Computed values

Calculations on Ba₂AuN (R3̄m, #166) with MACE-MPA-0 (machine-learned potential) yield an E_f of -0.53 eV per atom.

With WC, we obtain for CsNaPo (P4/nmm, #129) a theoretical Eg of 1.32 eV.

Calculations on zinc-blende SiGe (F-43m) (+1% uniaxial strain along [001]) with PBE0 yield a theoretical Eg of 1.70 eV. Measurements on Si0.5Ge0.5 (alloy, amorphous) find an optical gap of 1.45 eV (film, hydrogenated a-Si,Ge:H, about 50 at.% Ge, glow discharge, Tauc plot).

With rVV10, we obtain for TaNbTe (P4mm, #99) a cell volume per atom of 22.4 Å3/atom.